Computed values

Formula	Symmetry	Case	Method	Remark	¹¹⁵In nuclear quadrupole coupling constant [MHz]
InGaZnO4 (IGZO)	P2/m	gallium-site technetium, Ga and Zn ordered in rows, charge +2, spin 1, about Cs symmetry, nucleus: In with 6 O at 2.13 to 2.26 Å, 3.67 Å from the atom with the most spin, mean of 2 alike	DD-PBE0 on HSE06 geometries	the sign means little, as η is near 1	157